Calculated properties

[r²SCAN ΔSCF] amorphous HfO₂ sandwiched between TiN(001) electrodes with 5.2 additional O atoms/nm², Ti atom (bonded to 5 N at 2.04 to 2.14 Å and 1 Cl at 2.42 Å; bonded to the added Cl; in the electrode's outer plane) at Cl on O's site (2.3 Å into the amorphous HfO2 from the electrode's outer plane) in a stack (remark: atoms' shifts narrowly missed their lab check; one small model of the interface; the stack has a lower, rebuilt form): Ti 2p chemical shift relative to the same atom in the absence of the defect = -0.37 eV
[HSE06 ΔSCF on r²SCAN geometries] rutile titanium dioxide, Mg_Ti, charge -2, atom: Ti with 6 O at 1.88 to 2.00 Å, 2.9 Å from the defect (remark: such values missed their lab check, which had only other elements): Ti 2p core-level shift (CLS) referenced to the ideal bulk crystal = -0.20 eV